Calculated properties

vdW-DF3-opt2 predicts that B19 MoRh ((100)-plane biaxial strain: -1%) has a density of states within about 0.2 eV of the Fermi energy of 0.775 states/eV per atom and a Fermi-surface average of v_F of 5.244 10⁵ m/s.